DFT results

Within r2SCAN+SOC, the W-Pt-Pd compound W2PtPd3 [Pmm2, no. 25] is found to have a calculated band gap of 0.00 eV.

Within DFT-HSE06, LaYAu4 [P4/mmm] is found to have a calculated band gap of 0.00 eV.